{"formula": "TaSbO₅", "sg": "P1", "case": "P1-ordered, unlike-pair fraction 67%", "xc": "mBJ", "electron effective mass [m0]": 0.59}
{"formula": "Pd₃Pt₃Fe₂", "sg": "P4mm", "case": "+0.8% (001) biaxial strain", "xc": "DFT (PBEsol)", "electronic density of states near the Fermi level (within about 0.2 eV) [states/eV per atom]": 1.065, "spin polarization around the Fermi energy [%]": -41.44, "largest local spin magnetic moment μ_spin [μB]": 3.221, "mean in-plane stress (negative in compression) [GPa]": 2.042}
{"formula": "WCuO₃", "sg": "Pm-3m", "xc": "DFT (PBEsol)", "volume [Å3/atom]": 11.5}
{"formula": "Pb₂MgS₂Se", "sg": "Immm", "case": "-2.4% (001) biaxial strain", "xc": "DFT (PBE)", "remark": "without LO-TO splitting", "highest Γ-point phonon frequency [cm-1]": 210}
{"formula": "CSi₃", "sg": "C2/m", "xc": "DFT (r2SCAN)", "electronic density of states near the Fermi level (within about 0.2 eV) [states/eV per atom]": 0.072}
{"formula": "GaAlNAs", "sg": "Pmc21", "xc": "PET-OMat-S (machine-learned potential)", "enthalpy of formation [eV/atom]": -0.45}
{"formula": "ordered Mg₀.₅Hg₀.₅Se", "sg": "P3m1", "xc": "PW91", "volume [Å3/atom]": 28.8}
{"formula": "ordered Al₀.₇₅In₀.₂₅N", "sg": "R-3m", "case": "under 20 GPa pressure", "xc": "DFT (PBEsol)", "volume [Å3/atom]": 8.7}
{"formula": "ordered Ta₀.₅Nb₀.₅Al₃", "sg": "P-6m2", "xc": "DFT (PBEsol)", "ρ_calc [g cm⁻³]": 5.729, "average nearest-neighbor distance ⟨dNN⟩ [Å]": 2.776, "cell length a [Å]": 5.576, "c lattice constant [Å]": 4.691, "mean Nb-site bond distance (CN = 12) [Å]": 2.820}
{"formula": "CdSbS₃", "sg": "C2/m", "xc": "optB88-vdW", "calculated energy gap [eV]": 0.63}
{"formula": "ZnCs₂SeSO₆", "sg": "R-3m", "case": "+1% (0001) biaxial strain", "xc": "DFT (PBEsol)", "electron effective mass [m0]": 0.55}
{"formula": "AuLi₃SrSb₂", "sg": "R3m", "xc": "DFT-LDA", "volume [Å3/atom]": 20.9}
{"formula": "ordered Ta₀.₅Nb₀.₅SF₂", "sg": "P4/mmm", "xc": "CHGNet 0.3.0 (machine-learned potential)", "volume [Å3/atom]": 20.5}
{"formula": "Ga2AlPAs2", "sg": "I-4m2", "xc": "DFT (PBE)", "lowest Γ-point phonon frequency excluding acoustic modes (imaginary reported as negative) [cm-1]": 80.18}
{"formula": "ordered Hf₀.₈Ti₀.₂Si", "sg": "Immm", "xc": "DFT (r2SCAN)", "ρ_calc [g cm⁻³]": 8.069, "average nearest-neighbor distance ⟨dNN⟩ [Å]": 2.629, "cell length a [Å]": 3.776, "cell length b [Å]": 5.306, "c lattice constant [Å]": 18.54, "mean Si-site bond distance (CN = 6) [Å]": 2.649}
{"formula": "GaCuSiO₄", "sg": "Cc", "case": "+3% (001) biaxial strain", "xc": "DFT (PBE)", "remark": "without LO-TO splitting", "highest Γ-point phonon frequency [cm-1]": 947}